First-principles data

Titanium at the indium position in AgCd₂InS₄ (space group I4̄2m) (on 1 of 5 sublattice sites) was studied in r²SCAN, where its substitution energy equals -1.22 eV.
La4MnOS6 (space group P63mc) was studied in PBEsol+DMFT (remark: not the ground state), where its maximum PM-phase persistent d-shell moment equals 4.751 Bohr magnetons and its highest instantaneous on-site magnetic moment of the d electrons equals 4.778 Bohr magnetons.
The (100) surface of YMnSiN (space group P4/nmm) (3.6 Å film) was studied in GGA-PBEsol, where its average nearest-neighbor distance equals 2.007 Å, its slab thickness d between the centres of the outermost atoms equals 2.365 Å and its minimum atomic pair distance r_min equals 1.771 Å.
SrCF (space group C2/m) was studied in GGA-PBEsol, where its calculated direct band gap equals 3.644 eV.
Within AM05, bismuth at the germanium position in niobium digermanide (space group P3₂12) (on 1 of 18 sublattice sites) is found to have a D(E) averaged from about 0.4 eV below to about 0.4 eV above EF of 0.374 states/eV per atom.
The (101) surface of Ti5Co4Cu (space group P4/mmm) (11.5 Å film) was studied in r²SCAN (remark: doubtful), where its average nearest-neighbor distance equals 2.531 Å, its slab thickness d between the centres of the outermost atoms equals 11.04 Å and its minimum atomic pair distance r_min equals 2.411 Å.
A neutral tin-on-manganese antisite defect (site 1 of 2) in MgMn₂SnO₆ (space group R3) (40-atom supercell, elemental reference states) was studied in r²SCAN+rVV10, where its defect formation energy equals 0.99 eV.
Within r²SCAN, gallium at the germanium position in Li₂BaCd₂Ge₂ (space group R3̄m) (on 1 of 8 sublattice sites) is found to have a unit cell dimension a of 4.599 Å, a lattice parameter c of 26.32 Å, an avg. dopant–NN distance (10 neighbors) of 3.060 Å and a change in cell volume per atom of 0.379 %.
Within GGA-PBEsol, sulfur at the tellurium position (site 1 of 2) in CsLaTe₂ (space group R3m) (on 1 of 14 sublattice sites) is found to have a calculated largest gap near EF of 1.668 eV and a calculated energy separation between the highest filled and lowest empty states of 1.668 eV.
Neutral hydrogen in an interstitial position in Ta₆W₅Ru (space group Immm) (24-atom supercell) was studied in LDA, where its D(E) averaged from about 0.4 eV below to about 0.4 eV above EF equals 0.494 states/eV per atom.
Silicon at the arsenic position in Na₃AsSe₃ (space group R3c) (on 1 of 4 sublattice sites) was studied in r²SCAN, where its total spin magnetic moment of the cell equals 0.999 Bohr magnetons and its largest local magnetic moment (spin contribution) equals 0.213 Bohr magnetons.
A neutral silicon monovacancy (site 2 of 4) in Sn₃Si₄ (space group C2/m) (42-atom supercell) was studied in MS-PBEl, where its D(E) averaged from about 0.4 eV below to about 0.4 eV above EF equals 0.128 states/eV per atom.